DFT (LDA) predicts that rock-salt PbTe (uniaxial [001] strain of +1.2%) has a strain energy of 1.897 meV/atom and a σ (uniaxial, tension positive) of 1.535 GPa.

PET-OMat-S (machine-learned potential) predicts that Pb4SeS3 (space group Pm-3m) (-1.2% biaxial strain in the (001) plane) has a strain energy of 3.367 meV/atom and an average in-plane stress (σxx + σyy)/2 (tensile > 0) of -1.657 GPa.

DFT-PBEsol gives CuLiS2 (space group Pnnm) (-4.5% (010) biaxial strain, out-of-plane dimension fixed) a strain energy of 30.72 meV/atom and an average in-plane stress (σxx + σyy)/2 (tensile > 0) of -7.337 GPa.

DFT (r2SCAN) gives PbZrBa2O6 (space group P4/mmm) (uniaxial [001] strain of +2%) a strain energy of 4.232 meV/atom and a σ (uniaxial, tension positive) of 4.325 GPa.

DFT-PBE predicts that ZnLiSb (space group P4/nmm) ((100) in-plane biaxial strain of +0.5%) has a strain energy of -0.017 meV/atom.

DFT-PBEsol predicts that hexagonal CdS ((0001) in-plane biaxial strain of +2.4%) has a strain energy of 7.674 meV/atom and an average in-plane stress (σxx + σyy)/2 (tensile > 0) of 2.188 GPa.

MACE-MPA-0 (machine-learned potential) gives Y2TaNbO8 (space group C2) (+2.4% uniaxial strain along [100], other dimensions held) a strain energy of 4.956 meV/atom and a σ (uniaxial, tension positive) of 4.904 GPa.

rev-vdW-DF2 predicts that Sn2Sb2Te5 (space group R3m) (+2% (0001) biaxial strain, out-of-plane dimension fixed) has a strain energy of 6.485 meV/atom and an average in-plane stress (σxx + σyy)/2 (tensile > 0) of 1.496 GPa.

PET-OMat-S (machine-learned potential) gives Zn3CdMg2O6 (space group P3m1) (+2.4% (11-20) biaxial strain, out-of-plane dimension fixed) a strain energy of 12.54 meV/atom and an average in-plane stress (σxx + σyy)/2 (tensile > 0) of 7.559 GPa.

MACE-MPA-0 (machine-learned potential) gives SnCu2BaSe4 (space group Ama2) ((001) in-plane biaxial strain of -1%) a strain energy of 1.130 meV/atom and an average in-plane stress (σxx + σyy)/2 (tensile > 0) of -0.670 GPa.

PET-OMat-S (machine-learned potential) gives ordered Hf0.5Ti0.5O2 (space group Pc) (-2.4% (001) biaxial strain, out-of-plane dimension fixed) a strain energy of 19.88 meV/atom and an average in-plane stress (σxx + σyy)/2 (tensile > 0) of -12.61 GPa.

DFT-PBE predicts that 8H-SiC (space group P6_3mc) (uniaxial [1-100] strain of -1%) has a strain energy of 1.535 meV/atom and a σ (uniaxial, tension positive) of -4.625 GPa.

PET-MAD-S 1.6+D3(BJ) (machine-learned potential) predicts that ordered Cd0.5Zn0.5Cl2 (space group C2/m) (+2.4% (100) biaxial strain, out-of-plane dimension fixed) has a strain energy of 7.748 meV/atom and an average in-plane stress (σxx + σyy)/2 (tensile > 0) of 2.149 GPa.

PBEsol+D3 gives a sheet of InS (+6% biaxial strain in its plane) a strain energy of 50.64 meV/atom and an avg. in-plane σ2D (tension > 0) of 3.729 N/m.

SevenNet-0 (machine-learned potential) gives alpha-Si3N4 (space group P31c) (-3.6% biaxial strain in the (0001) plane, other dimensions held) a strain energy of 48.47 meV/atom and an average in-plane stress (σxx + σyy)/2 (tensile > 0) of -21.42 GPa.

Stillinger-Weber (force field) predicts that 4H-ZnS (space group P63mc) (+1.5% biaxial strain in the (0001) plane) has a strain energy of 2.554 meV/atom and an average in-plane stress (σxx + σyy)/2 (tensile > 0) of 1.375 GPa.

DFT (LDA) predicts that Ga4Tl4S3Se5 (space group P3m1) ((0001) in-plane biaxial strain of +2%) has a strain energy of 5.145 meV/atom and an average in-plane stress (σxx + σyy)/2 (tensile > 0) of 1.582 GPa.

revPBE+D3 gives GaAlN2 (space group R-3m) (+1% biaxial strain in the (0001) plane) a strain energy of 3.684 meV/atom and an average in-plane stress (σxx + σyy)/2 (tensile > 0) of 6.162 GPa.

SevenNet-l3i5 (machine-learned potential) predicts that InGa2Al3P6 (space group Cm) (+1.6% uniaxial strain along [001]) has a strain energy of 1.228 meV/atom and a σ (uniaxial, tension positive) of 1.156 GPa.

DFT-PBEsol gives Al2RuMo5 (space group P-4m2) ((110) in-plane biaxial strain of +1.6%) a strain energy of 9.667 meV/atom and an average in-plane stress (σxx + σyy)/2 (tensile > 0) of 6.600 GPa.

DFT-PBEsol predicts that Ca3Ag3PAs2 (space group P-6) (-2.4% biaxial strain in the (0001) plane) has a strain energy of 10.11 meV/atom and an average in-plane stress (σxx + σyy)/2 (tensile > 0) of -3.490 GPa.

PET-OMat-S (machine-learned potential) predicts that L10 CuAu (space group P4/mmm) ((001) in-plane biaxial strain of +1%) has a strain energy of 0.332 meV/atom and an average in-plane stress (σxx + σyy)/2 (tensile > 0) of 0.333 GPa.

Stillinger-Weber (force field) predicts that ordered ZnS0.2Te0.8 (space group R3m) (+2.4% (0001) biaxial strain, out-of-plane dimension fixed) has a strain energy of 14.06 meV/atom and an average in-plane stress (σxx + σyy)/2 (tensile > 0) of 3.228 GPa.

r2SCAN+D3(BJ) gives W2SSe3 (space group Pmn21) (+3.6% shear strain between [100] and [010]) a strain energy of 1.305 meV/atom and a shear stress τ of 0.556 GPa.